First-principles data

Compound; Space group; Theory; Mean distance from Se to its 3 nearest neighbours [Å]; Mean distance from Te to its 3 nearest neighbours [Å]
ordered Sn₀.₂₅Ge₀.₇₅S₀.₅Te₀.₁₂₅Se₀.₃₇₅; No. 8; DFT (PBEsol); 2.667; 2.813